DFT results

Compound  Symmetry  Case  Method  Result
Co5Al  Amm2  spins ferromagnetic  DFT (PBEsol)  net spin moment 1.2 μB/atom
Pb4SnS3Se2  I4/mmm  at 4 GPa  DFT-LDA  cell volume per atom 24 Å³/atom
tetragonal Cd2STe  No. 123  -  MACE-MPA-0 (machine-learned potential)  cell volume per atom 25 Å³/atom
MoSi2-type Cr2Al  -  -2% [100] uniaxial strain  DFT (PBEsol)  electronic density of states near the Fermi level (within about 0.2 eV) 0.859 states/eV per atom; Fermi-surface average of vF 2.738 10⁵ m/s; E_strained − E_unstrained 4.688 meV/atom; uniaxial stress (+ tensile, − compressive) -6.297 GPa